DFT results

r²SCAN predicts that Rh interstitial in a-Ti37Al27C36 (relaxed from the largest voids, mean over sites) (remark: a learned potential made the glass) has a magnetic moment of Rh (at the easiest hop's saddle) of 0.0 μB and a distance from Rh to its nearest atom (at the easiest hop's saddle) of 2.32 Å.